DFT-r2SCAN gives an O atom (bonded to 2 Ga and 1 Zn; 3.09 Å from the defect) at interstitial H (charge -1; as a hydroxyl; nearest metals Zn at 2.2 Å, Ga at 2.6 Å, Ga at 2.7 Å, Ga at 2.8 Å and Ga at 2.9 Å) in amorphous Ga-Zn-O with Ga:Zn = 5:1 (remark: such values missed their lab check; a learned potential made the glass; metals trap two of the electrons; includes a lasting rearrangement of the glass) a quadrupole coupling C_Q of ¹⁷O of 5.81 MHz and a field-gradient asymmetry η of 0.50.
r2SCAN with semicore states gives an O atom (bonded to 1 In, 1 Ga and 2 Zn at 1.97 to 2.30 Å) in amorphous In-Ga-Zn-O (In:Ga:Zn = 1:4:1) (melt-quench model no. 6, without defects) (remark: such values missed their lab check; a learned potential made the glass) a quadrupole coupling C_Q of ¹⁷O of -1.99 MHz.
HSE06 on r2SCAN geometries predicts that an O atom (bonded to 2 In and 1 Ga; 3.27 Å from the defect) at an O vacancy holding one H (charge +1; as H on metal; the missing O was bonded to 2 In and 2 Ga; nearest metals Ga at 1.8 Å, Ga at 2.1 Å, In at 2.5 Å, In at 2.6 Å and In at 3.6 Å) in amorphous In-Ga-Zn-O (In:Ga:Zn = 3:2:1) (remark: such values missed their lab check; a learned potential made the glass) has a quadrupole coupling C_Q of ¹⁷O of -3.95 MHz.
HSE06 on r2SCAN geometries gives an O atom (bonded to 4 In; 2.77 Å from the defect) at an O vacancy holding one H (charge -1; as H on metal; the missing O was bonded to 3 In and 1 Zn; nearest metals In at 1.9 Å, In at 2.1 Å, In at 2.6 Å, Zn at 2.7 Å and In at 2.9 Å) in amorphous In-Zn-O with In:Zn = 2:1 (remark: such values missed their lab check; a learned potential made the glass; it may ionize in a larger cell; metals trap two of the electrons, and in HSE06 such forms are almost never as stable as charge +1) a quadrupole coupling C_Q of ¹⁷O of -2.17 MHz.
LAK on r2SCAN geometries predicts that an O atom (bonded to 3 Ga; 3.51 Å from the defect) at an O vacancy (charge 0; the missing O was bonded to 3 Ga; nearest metals Ga at 1.4 Å, Ga at 2.2 Å, Ga at 2.8 Å, Zn at 3.3 Å and Ga at 3.3 Å) in amorphous Ga-Zn oxide (Ga:Zn = 2:1) (remark: such values missed their lab check; a learned potential made the glass) has a quadrupole coupling C_Q of ¹⁷O of 5.73 MHz.
DFT-r2SCAN predicts that an O atom (bonded to 1 In and 3 Zn; 3.84 Å from the defect) at interstitial H (charge -1; as a hydroxyl; nearest metals Zn at 2.4 Å, In at 2.5 Å, Zn at 2.6 Å, In at 2.7 Å and Zn at 2.7 Å) in amorphous In-Zn oxide (In:Zn = 1:2) (remark: such values missed their lab check; a learned potential made the glass; it may ionize in a larger cell; metals trap two of the electrons, and in HSE06 such forms are almost never as stable as charge +1) has a quadrupole coupling C_Q of ¹⁷O of -1.42 MHz and a field-gradient asymmetry η of 0.34.
HSE06 on r2SCAN geometries predicts that an O atom (bonded to 1 In, 1 Ga and 1 Zn; 3.09 Å from the defect) at an O vacancy with one H 2.4 Å away (charge -1; as H on metal; the missing O was bonded to 1 Ga and 2 Zn; the metals nearest to the vacant site are Zn at 1.5 Å, Ga at 1.6 Å, Zn at 1.6 Å, Zn at 3.5 Å and Ga at 3.6 Å) in amorphous InGaZnO4 of low density (5.24 g/cm³) (remark: such values missed their lab check; a learned potential made the glass; metals trap two of the electrons, and in HSE06 such forms are almost never as stable as charge +1) has a quadrupole coupling C_Q of ¹⁷O of 5.21 MHz.
LAK on r2SCAN geometries predicts that an O atom (bonded to 2 In and 2 Zn at 2.02 to 2.19 Å) in amorphous In-Ga-Zn oxide (In:Ga:Zn = 1:1:4) (defect-free, quenched sample 6) (remark: such values missed their lab check; a learned potential made the glass; the sign means little, as η is near 1) has a quadrupole coupling C_Q of ¹⁷O of -2.61 MHz.
DFT-r2SCAN predicts that an O atom (bonded to 3 In; 2.99 Å from the defect) at interstitial H (charge -1; as H on metal; nearest metals Ga at 1.6 Å, In at 2.8 Å, In at 3.1 Å, In at 3.3 Å and Ga at 3.3 Å) in amorphous In-Ga-Zn-O (In:Ga:Zn = 4:1:1) (remark: such values missed their lab check; a learned potential made the glass; usually not the lowest form at this charge) has a quadrupole coupling C_Q of ¹⁷O of 6.19 MHz and a field-gradient asymmetry η of 0.30.
LAK on r2SCAN geometries predicts that an O atom (bonded to 1 In and 2 Ga; 2.53 Å from the defect) at interstitial H (charge -1; as H on metal; nearest metals In at 1.9 Å, In at 2.0 Å, Ga at 3.0 Å, Ga at 3.2 Å and In at 3.4 Å) in amorphous In-Ga-Zn-O (In:Ga:Zn = 2:3:1) (remark: such values missed their lab check; a learned potential made the glass; the structure isn't a minimum in HSE06; usually not the lowest form at this charge; the sign means little, as η is near 1) has a quadrupole coupling C_Q of ¹⁷O of -3.96 MHz.
r2SCAN with semicore states predicts that an O atom (bonded to 1 In, 1 Ga and 1 Zn at 1.83 to 2.24 Å) in amorphous In-Ga-Zn oxide (In:Ga:Zn = 1:3:2) (defect-free, quenched sample 8) (remark: such values missed their lab check; a learned potential made the glass) has a quadrupole coupling C_Q of ¹⁷O of -5.19 MHz.
DFT-r2SCAN gives an O atom (bonded to 1 In and 2 Ga; 1.92 Å from the defect) at interstitial H (charge -1; as a hydroxyl; nearest metals Ga at 2.3 Å, Ga at 2.4 Å, In at 2.5 Å, Ga at 2.6 Å and In at 2.9 Å) in amorphous In-Ga-Zn oxide (In:Ga:Zn = 1:2:1) (remark: such values missed their lab check; a learned potential made the glass; metals trap two of the electrons, and in HSE06 such forms are almost never as stable as charge +1; includes a lasting rearrangement of the glass) a quadrupole coupling C_Q of ¹⁷O of 5.31 MHz and a field-gradient asymmetry η of 0.60.
LAK on r2SCAN geometries predicts that an O atom (bonded to 3 In and 1 Zn; 3.45 Å from the defect) at an O vacancy holding one H (charge +1; as H on metal; the missing O was bonded to 2 In and 1 Ga; nearest metals In at 1.8 Å, In at 2.2 Å, Ga at 2.8 Å, In at 3.2 Å and In at 3.6 Å) in amorphous In-Ga-Zn oxide (In:Ga:Zn = 10:1:1) (remark: such values missed their lab check; a learned potential made the glass) has a quadrupole coupling C_Q of ¹⁷O of -4.37 MHz.
HSE06 on r2SCAN geometries predicts that an O atom (bonded to 1 In and 2 Ga; 3.79 Å from the defect) at an O vacancy (charge 0; the missing O was bonded to 1 In and 2 Ga; nearest metals Ga at 1.3 Å, Ga at 1.8 Å, In at 2.4 Å, Ga at 3.3 Å and Ga at 3.6 Å) in amorphous In-Ga-O with In:Ga = 1:5 (remark: such values missed their lab check; a learned potential made the glass) has a quadrupole coupling C_Q of ¹⁷O of 5.88 MHz.
HSE06 on r2SCAN geometries gives an O atom (bonded to 3 In; 3.28 Å from the defect) at an O vacancy (charge 0; the missing O was bonded to 3 In and 1 Ga; nearest metals Ga at 1.6 Å, In at 2.1 Å, In at 2.3 Å, In at 2.6 Å and In at 3.2 Å) in amorphous In-Ga-O with In:Ga = 1:1 (remark: such values missed their lab check; a learned potential made the glass; the sign means little, as η is near 1) a quadrupole coupling C_Q of ¹⁷O of -4.71 MHz.
r2SCAN with semicore states gives an O atom (bonded to 3 Ga at 1.83 to 2.01 Å) (the 2nd highest in coupling of 5 such) in Ga2O3 with an amorphous structure (melt-quench model no. 6, without defects) (remark: such values missed their lab check; a learned potential made the glass) a quadrupole coupling C_Q of ¹⁷O of 6.30 MHz.
HSE06 on r2SCAN geometries gives an O atom (neighbours Ga at 1.81 Å (which has 4 O), Ga at 1.91 Å (5 O), In at 2.18 Å (7 O); 3.74 Å from the defect) at an O vacancy holding one H (charge -1; as H on metal; the missing O was bonded to 1 In and 2 Ga; nearest metals In at 1.7 Å, Ga at 1.9 Å, Ga at 2.4 Å, In at 3.2 Å and Ga at 3.4 Å) in amorphous In-Ga-O with In:Ga = 2:1 (remark: such values missed their lab check; a learned potential made the glass; it may ionize in a larger cell; metals trap two of the electrons, and in HSE06 such forms are almost never as stable as charge +1) a quadrupole coupling C_Q of ¹⁷O of 5.56 MHz and a field-gradient asymmetry η of 0.79.
HSE06 on r2SCAN geometries predicts that an O atom (bonded to 1 Ga and 2 Zn; 2.89 Å from the defect) at an O vacancy holding two H (charge +2; as one H on metal and a hydroxyl; the missing O was bonded to 1 Ga and 3 Zn; nearest metals Zn at 1.7 Å, Zn at 2.0 Å, Zn at 2.9 Å, Ga at 3.0 Å and Zn at 3.1 Å) in amorphous Ga-Zn-O with Ga:Zn = 1:2 (remark: such values missed their lab check; a learned potential made the glass; includes a lasting rearrangement of the glass) has a quadrupole coupling C_Q of ¹⁷O of 5.51 MHz.
HSE06 on r2SCAN geometries predicts that an O atom (bonded to 2 In and 2 Zn; 3.28 Å from the defect) at an O vacancy with one H 2.2 Å away (charge -1; as H on metal; the missing O was bonded to 1 In and 3 Zn; the metals nearest to the vacant site are Zn at 1.6 Å, In at 1.9 Å, Zn at 2.1 Å, Zn at 2.2 Å and Zn at 3.2 Å) in amorphous In-Zn-O with In:Zn = 1:3 (remark: such values missed their lab check; a learned potential made the glass; the structure isn't a minimum in HSE06; it may ionize in a larger cell; metals trap two of the electrons, and in HSE06 such forms are almost never as stable as charge +1) has a quadrupole coupling C_Q of ¹⁷O of 2.51 MHz.
DFT-r2SCAN predicts that an O atom (bonded to 3 In and 1 Zn; 3.15 Å from the defect) at an O vacancy holding two H (charge 0; as two H on metals; the missing O was bonded to 3 In; nearest metals In at 2.0 Å, In at 2.3 Å, In at 2.5 Å, Zn at 2.9 Å and In at 3.4 Å) in amorphous In-Zn oxide (In:Zn = 5:1) (remark: such values missed their lab check; a learned potential made the glass; the sign means little, as η is near 1) has a quadrupole coupling C_Q of ¹⁷O of -2.95 MHz and a field-gradient asymmetry η of 0.91.
HSE06 on r2SCAN geometries predicts that an O atom (bonded to 1 In and 3 Zn; 2.93 Å from the defect) at an O vacancy holding one H (charge +1; as H on metal; the missing O was bonded to 1 In and 2 Zn; nearest metals Zn at 1.8 Å, Zn at 1.9 Å, In at 2.4 Å, In at 3.4 Å and Zn at 3.5 Å) in amorphous In-Zn-O with In:Zn = 1:1 (remark: such values missed their lab check; a learned potential made the glass) has a quadrupole coupling C_Q of ¹⁷O of -1.93 MHz.
LAK on r2SCAN geometries predicts that an O atom (bonded to 1 In and 2 Ga at 1.85 to 2.18 Å) in amorphous In-Ga-O with In:Ga = 1:2 (melt-quench model no. 6, without defects) (remark: such values missed their lab check; a learned potential made the glass) has a quadrupole coupling C_Q of ¹⁷O of 4.02 MHz.
DFT-r2SCAN predicts that an O atom (bonded to 2 In and 1 Ga; 2.96 Å from the defect) at an O vacancy (charge 0; the missing O was bonded to 3 In and 1 Zn; nearest metals In at 1.9 Å, Zn at 2.3 Å, In at 2.4 Å, In at 2.5 Å and Zn at 2.8 Å) in amorphous In-Ga-Zn-O (In:Ga:Zn = 2:1:3) (remark: such values missed their lab check; a learned potential made the glass; it may ionize in a larger cell) has a quadrupole coupling C_Q of ¹⁷O of 4.51 MHz and a field-gradient asymmetry η of 0.52.
DFT-r2SCAN gives an O atom (bonded to 1 In and 3 Zn; 3.21 Å from the defect) at interstitial H (charge +1; as a hydroxyl; nearest metals Zn at 2.4 Å, Zn at 2.6 Å, Zn at 2.6 Å, Zn at 2.8 Å and Zn at 2.9 Å) in amorphous In-Zn-O with In:Zn = 1:5 (remark: such values missed their lab check; a learned potential made the glass; includes a lasting rearrangement of the glass) a quadrupole coupling C_Q of ¹⁷O of -2.15 MHz and a field-gradient asymmetry η of 0.47.
HSE06 on r2SCAN geometries gives an O atom (bonded to 3 In and 1 Ga; 3.96 Å from the defect) at interstitial H (charge -1; as H on metal; nearest metals Ga at 1.6 Å, In at 2.3 Å, In at 3.0 Å, Ga at 3.4 Å and In at 3.5 Å) in amorphous In-Ga oxide (In:Ga = 3:1) (remark: such values missed their lab check; a learned potential made the glass; usually not the lowest form at this charge; includes a lasting rearrangement of the glass) a quadrupole coupling C_Q of ¹⁷O of -2.61 MHz.
DFT-r2SCAN predicts that an O atom (bonded to 1 Ga and 3 Zn; 2.86 Å from the defect) at interstitial H (charge +1; as a hydroxyl; nearest metals Ga at 2.5 Å, Zn at 2.6 Å, Zn at 2.9 Å, Zn at 2.9 Å and Zn at 3.0 Å) in amorphous Ga-Zn-O with Ga:Zn = 1:5 (remark: such values missed their lab check; a learned potential made the glass) has a quadrupole coupling C_Q of ¹⁷O of 1.71 MHz and a field-gradient asymmetry η of 0.30.
LAK on r2SCAN geometries gives an O atom (bonded to 2 In, 1 Ga and 1 Zn; 3.17 Å from the defect) at interstitial H (charge -1; as H on metal; nearest metals Zn at 1.6 Å, In at 2.0 Å, In at 2.7 Å, Ga at 3.1 Å and In at 3.4 Å) in amorphous In-Ga-Zn-O (In:Ga:Zn = 3:1:1) (remark: such values missed their lab check; a learned potential made the glass; usually not the lowest form at this charge) a quadrupole coupling C_Q of ¹⁷O of 3.21 MHz.